Calculations on a palladium dopant on a platinum site (PdPt) in RuPt [C2/m, No. 12] (1 in every 18 substituted) with r2SCAN yield a cell length a of 4.708 angstrom, a b of 2.720 angstrom, a lattice constant c of 9.148 angstrom, an average distance from the dopant site to its 12 nearest neighbors of 2.771 angstrom and a change in cell volume per atom of -0.107 %.
Calculations on the neutral silver vacancy (VAg) (site 4 of 4) in CoAg4Al3 [R3m, No. 160] (32-site supercell, all Δμ = 0 relative to the elemental phases) with SevenNet-l3i5 (machine-learned potential) yield a defect formation energy of 0.72 eV.